DFT results

Within ωB97X-D3(BJ), the gas-phase reaction WO(OH)₂F₂ + H₂O → WO(OH)₃F + HF is found to have a W-O distance (new bond in the first product) of 1.90 Å, a W-O Mayer bond order (new bond in the first product) of 1.09, a Hirshfeld charge on the W in the first product of 0.91 e, a H-F distance (new bond in the second product) of 0.93 Å and a H-F Mayer bond order (new bond in the second product) of 0.97. Within B3LYP-D4/C-PCM, the first transition state in the aqueous cleavage of the W-O bond of WO2(OH)-OWO2OH (a cluster model of WO3) by oxalic acid (3 further explicit waters, etchant at 1 mol/L, a path on which the metal first binds the new group; at this point: W-O forms) is found to have a W-O distance (bond to the leaving group) of 1.882 Å, a magnitude of the imaginary frequency of 80 cm-1, a W-O distance (forming bond) of 2.901 Å and an angle between the forming bond and the bond to the leaving group of 72 degrees.